Simulation summary

Q: What does r2SCAN+rVV10 give for Ir(111) on NaCl(001) (rock salt structure) (remark: this method failed a lab check: a work of adhesion's change between two substrates)?
A: The separation work is 0.480 J/m², the adhesion work (no more than twice the surface energy of the metal) is 0.475 J/m² and the Young's contact angle is 147 deg.

Task: estimate the r2SCAN+rVV10 result for the Mg2Si(111) (Fm-3m)/La3TaO7(110) (Cmcm) interface.
Answer: ideal work of separation (W_sep) 1.42 J/m², minimum interfacial distance 1.95 Å and interface dipole barrier 2.15 eV

Q: What does r2SCAN+rVV10 give for the MnAl(001) (P4/mmm)/Cu(110) (Fm-3m) interface, coincidence cell 3?
A: The ideal work of separation (W_sep) is 3.18 J/m², the minimum interfacial distance is 2.32 Å and the contact potential difference (CPD) is -0.115 eV.

Task: estimate the r2SCAN+rVV10 result for P6222 NbGe2(10-10) on Fd-3m ScNi2(110), fit 3.
Answer: ideal work of separation (W_sep) 3.76 J/m², minimum interfacial distance 2.25 Å and contact potential difference (CPD) -0.436 eV

Task: estimate the r2SCAN+rVV10 result for the Mg(0001) (P63/mmc)/Lu2Si2O7(110) (C2/m) interface (remark: this method failed a lab check: work of separation).
Answer: ideal work of separation (W_sep) 0.722 J/m²

Task: estimate the r2SCAN+rVV10 result for Fm-3m Al(100) on P21 HfZrO4(001) [ferroelectric hafnia (100)], fit 3 (remark: this method failed a lab check: work of separation).
Answer: ideal work of separation (W_sep) 1.12 J/m²

Task: estimate the r2SCAN+rVV10 result for Fm-3m Ag(111) on Fm-3m La(111), fit 2.
Answer: ideal work of separation (W_sep) 2.11 J/m², minimum interfacial distance 3.02 Å and contact potential difference (CPD) 1.19 eV

Q: What does r2SCAN+rVV10 give for the TaTe2(20-1) (C2/m)/Cu(110) (Fm-3m) interface, coincidence cell 2?
A: The ideal work of separation (W_sep) is 1.31 J/m², the minimum interfacial distance is 2.51 Å and the contact potential difference (CPD) is 0.383 eV.

Q: What does r2SCAN+rVV10 give for the Pd4S(110) (P-421c)/WC(10-11) (P-6m2) interface, coincidence cell 4?
A: The ideal work of separation (W_sep) is 4.60 J/m², the minimum interfacial distance is 2.08 Å and the contact potential difference (CPD) is 0.650 eV.

Task: estimate the r2SCAN+rVV10 result for the Ni3P(110) (I-4)/VN(100) (Fm-3m) interface.
Answer: ideal work of separation (W_sep) 1.69 J/m², minimum interfacial distance 1.93 Å and contact potential difference (CPD) 1.16 eV

Q: What does r2SCAN+rVV10 give for the V3B4(001) (Immm)/YCuS2(100) (Pnma) interface (remark: this method failed a lab check: work of separation)?
A: The ideal work of separation (W_sep) is 1.51 J/m².

Q: What does r2SCAN+rVV10 give for the ZrTe(10-11) (P-6m2)/Cu(100) (Fm-3m) interface, coincidence cell 2?
A: The ideal work of separation (W_sep) is 2.47 J/m², the minimum interfacial distance is 2.64 Å and the contact potential difference (CPD) is -1.41 eV.

Q: What does r2SCAN+rVV10 give for the Sn(110) (I41/amd)/FeB(210) (Pnma) interface?
A: The ideal work of separation (W_sep) is 1.73 J/m², the minimum interfacial distance is 2.45 Å and the contact potential difference (CPD) is -0.523 eV.

Task: estimate the r2SCAN+rVV10 result for P6/mmm NbAu2(10-10) on P-3m1 SrMg2N2(0001) (remark: this method failed a lab check: work of separation).
Answer: ideal work of separation (W_sep) 2.37 J/m²

Task: estimate the r2SCAN+rVV10 result for P6/mmm YCo5(0001) on Fm-3m GeTe(111) (remark: this method failed a lab check: work of separation).
Answer: ideal work of separation (W_sep) 2.71 J/m²

Task: estimate the r2SCAN+rVV10 result for the PdSe(110) (P42/mbc)/AgAlSe2(101) (I-42d) interface.
Answer: ideal work of separation (W_sep) 0.203 J/m², minimum interfacial distance 2.43 Å and interface dipole barrier 0.0179 eV

Q: What does r2SCAN+rVV10 give for F-43m LuNiSb(110) on I-42d CuGaS2(110)?
A: The ideal work of separation (W_sep) is 1.44 J/m², the minimum interfacial distance is 2.26 Å and the interface dipole barrier is -1.19 eV.

Task: estimate the r2SCAN+rVV10 result for the SrAgP(0001) (P63/mmc)/HfSe2(0001) (P-3m1) interface.
Answer: ideal work of separation (W_sep) 0.907 J/m², minimum interfacial distance 2.89 Å and interface dipole barrier -3.15 eV

Q: What does r2SCAN+rVV10 give for the MnTiO3(0001) (R-3)/BaMg2Bi2(0001) (P-3m1) interface?
A: The ideal work of separation (W_sep) is 1.70 J/m², the minimum interfacial distance is 2.26 Å and the interface dipole barrier is -2.26 eV.

Task: estimate the r2SCAN+rVV10 result for the Be(0001) (P63/mmc)/Ga7Te10(01-12) (R32) interface (remark: this method failed a lab check: work of separation).
Answer: ideal work of separation (W_sep) 0.789 J/m²

Q: What does r2SCAN+rVV10 give for Pa-3 PdAs2(100) on Pca21 PtGeSe(100), fit 2 (remark: this method failed a lab check: work of separation)?
A: The ideal work of separation (W_sep) is 1.98 J/m².

Task: estimate the r2SCAN+rVV10 result for Pnma GdAlO3(001) on F-43m ZnS(110).
Answer: ideal work of separation (W_sep) 1.45 J/m², minimum interfacial distance 1.97 Å and interface dipole barrier -1.18 eV

Task: estimate the r2SCAN+rVV10 result for the ZnSe(100) (F-43m)/Pb2ZrTiO6(110) (I4mm) [perovskite (100)] interface.
Answer: ideal work of separation (W_sep) 1.10 J/m², minimum interfacial distance 1.93 Å and interface dipole barrier 0.782 eV

Task: estimate the r2SCAN+rVV10 result for the SiB3(110) (Imma)/ScAlN2(100) (Pmc21) [wurtzite (11-20)] interface.
Answer: ideal work of separation (W_sep) 2.97 J/m², minimum interfacial distance 1.49 Å and interface dipole barrier -0.315 eV